## rhombohedral BaZnF6 (R-3m)
r2SCAN shifted to the HSE06 gap results
calculated E_onset − E_g: 0.15 eV
threshold energy for direct absorption of 10 per micrometer: 2.24 eV
α at 589 nm (direct transitions only): 2.5 per μm
ideal solar cell efficiency for a 0.5 μm thick absorber with direct absorption only: 20.8 %

## cubic ZnAlCr4S8 (F-43m)
r2SCAN+SOC results
spin magnetization: 0.59 T